DFT results

BEEF-vdW gives AlTeS (P21/c) (+4.5% shear strain between [010] and [001]) a mean density of states in a window of roughly ±0.4 eV centred on EF of 0.210 states/eV per atom.